DFT results

Crystal, Symmetry, System, Theory, r2SCAN molecular adsorption energy of CO2 [eV]
NaLiRh5CuAu4In20, Cm, (100) surface, r²SCAN, -0.16
antiperovskite Fe3InN(100) slab, "Pm-3m, No. 221", -, r²SCAN, -0.26